Calculated properties

orthorhombic Co2Tb3Ge3 in Cmcm by r2SCAN meta-GGA (remark: 4f moments left out) → net magnetization 0.00 Bohr magnetons per atom
cubic IrOsVMg in F-43m by RPA on RPBE's orbitals, for r2SCAN's lowest face → RPA surface energy 2.81 J/m2
orthorhombic MoBe3N4(1 2 0) in Pmn2_1 by r2SCAN meta-GGA → surface energy per unit area 1.08 J/m2
orthorhombic ZnTlLiO3 in C222_1 by a fit to the RPA's screening (on r2SCAN's bands) → range-separation parameter of the model dielectric function 1.28 Å⁻¹
Cu3O4 in P4/mnc by r2SCAN+U → mass density 5.33 g/cm3, energy relative to competing phases 113 meV per atom
orthorhombic Ru2LaCa2O7(1 0 0) in Cmc2_1 by r2SCAN meta-GGA (remark: on (100), O next to Ca, H to Ca and O) → kinetic barrier to dissociation of surface-bound H2O with the r2SCAN meta-GGA 0.04 eV, H2O dissociation TS energy (r2SCAN) -1.05 eV
rhombohedral Al2Ca4As2Se3 in R-3m by HSE06 hybrid DFT → calculated band gap 1.38 eV
monoclinic Lu2I2Cl(4 0 -3) in C2/m by r2SCAN+rVV10 → E_vac − E_VBM 4.14 eV